Computed values

| Crystal | Symmetry | Theory | Shear modulus of elasticity [GPa] | Young's modulus E [GPa] |
|---|---|---|---|---|
| Cr4O3(AsO4)2 | P-1 | DFT-r2SCAN | 87 | 219 |
| Cr2Ge3O12 | P21/c, #14 | r²SCAN+rVV10 | 51 | 132 |